amorphous Al2O3, Ti on Al's site | HSE06 (remark: this method missed its lab check; a learned potential made the glass; only 2 of 6 sites gave a value) | std. dev. over sites, vertical level vs. VBM, 0 → -1 0.22 eV
amorphous AlHfSiZrOx (Al:Hf:Si:Zr = 46:24:17:13) | r2SCAN+rVV10 (remark: a learned potential made the glass) | gravimetric density 5.104 g/cm3 | Young's modulus 138.472 GPa | average cation coordination number 5.154 | average bond length d_avg 1.931 Å | formation energy per atom (E_form) -3.352 eV/atom
amorphous Si:H (5 at.% H, density 2.243 g/cm³) | r2SCAN+rVV10 (remark: a learned potential made the glass; this method failed its lab check; its conductivities tend to be low) | AF thermal conductivity at 600 K 0.802 W/mK
amorphous HfSiNbOx (Hf:Si:Nb = 58:25:17) | r2SCAN+rVV10 (remark: a learned potential made the glass) | harmonic phonon specific heat at 500 K 0.416 kJ/(kg K) | harmonic phonon specific heat at 600 K 0.433 kJ/(kg K)
amorphous TiNbLuOx (Ti:Nb:Lu = 62:24:14) | r2SCAN+rVV10 (remark: a learned potential made the glass) | Born effective charge averaged over Lu atoms 4.08 e | Born effective charge averaged over Nb atoms 6.22 e | Born effective charge averaged over O atoms -2.55 e | Born effective charge averaged over Ti atoms 5.10 e
amorphous Hf55Ta27Si18 oxide | r2SCAN+rVV10 (remark: a learned potential made the glass; this method failed its lab check; its conductivities tend to be low) | AF thermal conductivity at 600 K 0.804 W/mK
amorphous indium zinc aluminum oxide (Zn/(In+Zn+Al) = 0.12, Al/(In+Zn+Al) = 0.07) | r2SCAN+rVV10 (remark: a learned potential made the glass) | specific mass 6.56 g/cm3
amorphous Sb–Te–Se–S (22 at.% Sb, 32 at.% Te, 24 at.% Se and 22 at.% S) | r2SCAN+rVV10 (remark: a learned potential made the glass) | harmonic phonon specific heat at 100 K 0.198 kJ/(kg K) | harmonic phonon specific heat at 150 K 0.228 kJ/(kg K) | harmonic phonon specific heat at 200 K 0.243 kJ/(kg K) | harmonic phonon specific heat at 250 K 0.251 kJ/(kg K) | harmonic phonon specific heat at 300 K 0.255 kJ/(kg K) | harmonic phonon specific heat at 400 K 0.260 kJ/(kg K)
amorphous hafnium titanium oxide (Hf0.52Ti0.48O2) | r2SCAN+rVV10 (remark: a learned potential made the glass) | glass-limit thermal conductivity at 300 K from Cahill's formula 0.97 W/mK | high-temperature k_min from the Cahill model 1.1 W/mK | longitudinal acoustic (LA) sound velocity v_LA 5.06 km s⁻¹ | S-wave velocity 2.55 km s⁻¹
amorphous In–Ge–Te–Se (18 at.% In, 27 at.% Ge, 26 at.% Te and 29 at.% Se) | r2SCAN with HSE06's shift (remark: a learned potential made the glass; this method failed a lab check: Tauc gap, between like materials) | calculated Tauc-plot optical bandgap 0.714 eV
amorphous Ge17Se48Te35 | r2SCAN+rVV10 (remark: a learned potential made the glass; its conductivities tend to be high) | glass-limit thermal conductivity at 300 K from Cahill's formula 0.24 W/mK | high-temperature k_min from the Cahill model 0.24 W/mK | longitudinal acoustic (LA) sound velocity v_LA 2.14 km s⁻¹ | S-wave velocity 1.15 km s⁻¹
amorphous SiO2-SrO (36.6 mol% SrO, balance SiO2) | r2SCAN+rVV10 (remark: a learned potential made the glass) | specific mass 3.25 g/cm3
amorphous GeTe (atomic ratio Ge:Te = 14.3:85.7) | r2SCAN+rVV10 (remark: a learned potential made the glass; its conductivities tend to be high) | glass-limit thermal conductivity at 300 K from Cahill's formula 0.22 W/mK | high-temperature k_min from the Cahill model 0.22 W/mK | longitudinal acoustic (LA) sound velocity v_LA 2.10 km s⁻¹ | S-wave velocity 1.13 km s⁻¹
amorphous Ta2O5, Au on Ta's site, mean over sites | r2SCAN (remark: the same calculation in HSE06 failed its lab check; a learned potential made the glass) | (0/-) thermodynamic transition level above the valence band edge 1.19 eV | (-/2-) thermodynamic transition level above the valence band edge 0.96 eV | (2-/3-) thermodynamic transition level above the valence band edge 2.47 eV | (3-/4-) thermodynamic transition level above the valence band edge 1.97 eV | (0/2-) thermodynamic transition level above the valence band edge 1.07 eV | (2-/4-) thermodynamic transition level above the valence band edge 2.22 eV
amorphous SiAlOx (Si:Al = 68:32) | r2SCAN with HSE06's shift (remark: a learned potential made the glass) | calculated Tauc-plot optical bandgap 6.574 eV | refractive index at 633 nm 1.496
amorphous B-Si-Al-O-N (cation ratio B:Si:Al = 35:33:32, N/(N+O) = 0.38) | r2SCAN+rVV10 (remark: a learned potential made the glass) | harmonic phonon specific heat at 500 K 1.06 kJ/(kg K) | harmonic phonon specific heat at 600 K 1.14 kJ/(kg K)
amorphous Hf89Y11 oxide | r2SCAN+rVV10 (remark: a learned potential made the glass) | harmonic phonon specific heat at 100 K 0.119 kJ/(kg K) | harmonic phonon specific heat at 150 K 0.176 kJ/(kg K) | harmonic phonon specific heat at 200 K 0.222 kJ/(kg K) | harmonic phonon specific heat at 250 K 0.256 kJ/(kg K) | harmonic phonon specific heat at 300 K 0.280 kJ/(kg K) | harmonic phonon specific heat at 400 K 0.311 kJ/(kg K)
amorphous Co68B22C10 | r2SCAN (remark: a learned potential made the glass; this method failed its lab check) | vibrational contribution to the thermal conductivity at 300 K 0.89 W/mK
amorphous B0.5N0.5:H (24 at.% H, density 3.210 g/cm³) | r2SCAN+rVV10 (remark: a learned potential made the glass; the glass is under strong stress) | optical relative permittivity ε_opt 4.87 | static relative permittivity 8.33
amorphous Ge–Te–Se (6 at.% Ge, 60 at.% Te and 34 at.% Se) | r2SCAN+rVV10 (remark: a learned potential made the glass; this method failed its lab check; its conductivities tend to be low) | AF thermal conductivity at 600 K 0.132 W/mK
amorphous silicon aluminum sodium oxide (Al/(Si+Al+Na) = 0.15, Na/(Si+Al+Na) = 0.08) | r2SCAN+rVV10 (remark: a learned potential made the glass; the cells have voids) | optical relative permittivity ε_opt 2.21 | static relative permittivity 4.64
amorphous hafnium silicon oxide (Hf0.63Si0.37O2) | r2SCAN+rVV10 (remark: a learned potential made the glass; this method failed its lab check; its conductivities tend to be low) | AF thermal conductivity at 600 K 0.789 W/mK
amorphous Zr61Si29Y10 oxide | r2SCAN (remark: a learned potential made the glass) | static relative permittivity 14.484
amorphous Ge–As–Se (40 at.% Ge, 22 at.% As and 38 at.% Se) | r2SCAN+rVV10 (remark: a learned potential made the glass; this method failed its lab check; its conductivities tend to be low) | AF thermal conductivity at 100 K 0.177 W/mK | AF thermal conductivity at 150 K 0.191 W/mK | AF thermal conductivity at 200 K 0.196 W/mK | AF thermal conductivity at 250 K 0.199 W/mK | AF thermal conductivity at 400 K 0.203 W/mK | AF thermal conductivity at 500 K 0.203 W/mK